DFT-r2SCAN predicts that BaSrHfPbO6 in No. 216 has an average volume per atom of 14.8 A^3/atom.

DFT (LDA) predicts that InGa2Sb2Bi in No. 156 (remark: doubtful) has a N(E) within ~0.2 eV of E_F of 0.046 states/eV per atom.